First-principles data

cyclic CH2CH2CH2CH2CH2CH2 adsorbed on the Si-terminated (10-11) surface of hexagonal MoSi2 | rev-vdW-DF2 (remark: this method missed its lab check on binding energies) | harmonic ΔG_ads at 200 °C, 10 Pa: 0.63 eV | harmonic ΔG_ads at 300 °C, 10 Pa: 0.84 eV | harmonic ΔG_ads at 400 °C, 10 Pa: 1.06 eV